Calculated properties

calcium iridium oxide (CaIrO3) (space group Cmcm), substitutional antimony impurity at the iridium site (SbIr), substitution level 1/6 | DFT (r2SCAN) (remark: doubtful) | substitution energy E_sub -2.36 eV